Calculations on the (100) surface of Pd3AuIn (Cmcm) (9.2 Å film) with LDA (remark: doubtful: it includes the strain energy of another functional's geometry) yield a surface energy of 1.62 J/m².
With rMS-RPBEl, we obtain for the (11-20) surface of CaLa2P (R-3m) (8.0 Å film) (remark: doubtful: it includes the strain energy of another functional's geometry) a surface energy of 0.72 J/m².
With HSE03, we obtain for the (110) surface of VSnO4 (I41md) (13.9 Å film) (remark: doubtful: it includes the strain energy of another functional's geometry) a surface energy of 1.12 J/m².
With rigid-ion Morse (force field), we obtain for Al2O3 (010) (#15) (8.6-Å-thick slab) a surface energy of 2.31 J/m². In the lab, Al2O3 (phase not stated) shows a mean surface energy of 0.905 J/m² (polycrystal).
With BEEF-vdW, we obtain for the (110) surface of ScTiNi2 (P4/mmm) (6.4 Å film) (remark: doubtful: it includes the strain energy of another functional's geometry) a surface energy of 1.45 J/m².
Calculations on the (010) surface of Sn5S6 (C2/m) (11.2 Å film) with PBEsol yield a surface energy of 0.48 J/m².
With r2SCAN, we obtain for BiCY3 (10-10) (#194) (17.5-Å-thick slab) a surface energy of 0.54 J/m².
With PET-OMat-S (machine-learned potential), we obtain for IrPtW2 (110) (#123) (9.6-Å-thick slab) a surface energy of 3.00 J/m².
Calculations on the (001) surface of Sc5SbTe4 (I4/m) (8.7 Å film) with HISS (remark: doubtful: it includes the strain energy of another functional's geometry) yield a surface energy of 0.40 J/m².
Calculations on SSb2Sc3 (11-20) (#164) (5.9-Å-thick slab) with r2SCAN+SOC (remark: doubtful: it includes the strain energy of another functional's geometry) yield a surface energy of 1.05 J/m².
Calculations on Cd2SeTe2Zn (100) (#36) (19.8-Å-thick slab) with HSE06 yield a surface energy of 0.23 J/m².
With LDA, we obtain for Ga2SSeTe (010) (#8) (3.9-Å-thick slab) (remark: doubtful: it includes the strain energy of another functional's geometry) a surface energy of 0.43 J/m².
Calculations on MoSb2Y6 (10-10) (#189) (21.0-Å-thick slab) with BEEF-vdW (remark: doubtful: it includes the strain energy of another functional's geometry) yield a surface energy of 0.89 J/m².
With PET-MAD-S 1.6 (machine-learned potential), we obtain for η-AuSn4 (001) (#68) (9.8-Å-thick slab) a surface energy of 0.44 J/m².
With HSE06, we obtain for AlCuNiTi (110) (#216) (8.3-Å-thick slab) (remark: doubtful: it includes the strain energy of another functional's geometry) a surface energy of 2.02 J/m².
With MACE-MPA-0 (machine-learned potential), we obtain for HfNTa (100) (#129) (8.2-Å-thick slab) a surface energy of 2.25 J/m².